Computed values

Task: estimate the DFT-r2SCAN result for TaReB [No. 51].
Answer: calculated band gap 0.0 eV

Q: What does spin-polarised G0W0 from HSE06 give for CuHgO2 [No. 14] (start: HSE06)?
A: The margin from the conduction edge up to the lowest empty d level by G0W0 from HSE06 is 0.47 eV.

Task: estimate the r²SCAN+rVV10 result for LiMg2BiTe [R3m].
Answer: bulk modulus 36 GPa

Q: What does r²SCAN+rVV10 give for MnTaNb2S6 [No. 164]?
A: The formation energy is -1.1 eV per atom.

Task: estimate the r²SCAN+rVV10 result for Ta3Te5 [No. 194].
Answer: volume 26 Å³ per atom

Task: estimate the DFT-r2SCAN result for ScV2Ge [No. 63].
Answer: largest atomic moment 1.57 μB

Task: estimate the r²SCAN+rVV10 result for InNbTe3 [No. 62].
Answer: calculated band gap 0.0 eV

Task: estimate the DFT-r2SCAN result for W2Ga3Si [No. 64] (no spin).
Answer: volume 17 Å³ per atom

Q: What does r²SCAN+DMFT at 600 K, paramagnetic give for GaMo2O6 [No. 136] (double counting: following, bands: r2scan, kelvin: 600)?
A: The paramagnet's gap by DMFT is 0.0 eV, the mass enhancement by DMFT is 1.28, the electronic heat capacity coefficient γ by DMFT, per formula unit is 9.6 mJ/(mol K²), the paramagnet's largest lasting local moment along one axis by DMFT is 0.21 μB and the largest instantaneous local moment along one axis by DMFT is 1.57 μB.

Q: What does r²SCAN+U give for nickel(II) metaborate [No. 15]?
A: The shear modulus is 124.9 GPa and the Young's modulus is 313 GPa.

Task: estimate the G0W0 with the Bethe-Salpeter equation (from r²SCAN) result for B3P3N8 [Cc] (remark: estimated for the indirect exciton, with the direct one at 5.34 eV).
Answer: calculated optical gap by G0W0 and the Bethe-Salpeter equation 5.25 eV

Task: estimate the DFT-r2SCAN result for calcite-type scandium orthoborate.
Answer: shear modulus 86 GPa and Young's modulus 222 GPa

Task: estimate the PBEsol+DMFT at 600 K with a fixed double counting, paramagnetic result for Ni2MnSe3 [Pmmn] (double counting: fixed, kelvin: 600).
Answer: paramagnet's gap by DMFT 0.0 eV, lasting local moment by DMFT 3.20 μB and instantaneous local moment by DMFT 3.51 μB

Task: estimate the DFT-r2SCAN result for Y2MnFeCo2Si4 [P-4m2] (remark: the magnetic order is undecided).
Answer: magnetic moment 0.0 μB per atom

Task: estimate the HSE06+D3 result for LiBaMgSbTe [No. 62].
Answer: calculated least direct gap 1.43 eV, density 4.91 g/cm³ and energy above competing phases 26 meV/atom

Task: estimate the DFT-r2SCAN result for Sr3WCr2MnCu2 [No. 164].
Answer: volume 26 Å³ per atom